DFT results

1. Ti5AuZn6 (Immm): r2SCAN ⟨q_Bader⟩(Ti) 1.01 e, ⟨q_Bader⟩(Au) -1.12 e, ⟨q_Bader⟩(Zn) -0.66 e
2. LaCoB5O10 (P21/c): HSE06 calculated bandgap 5.10 eV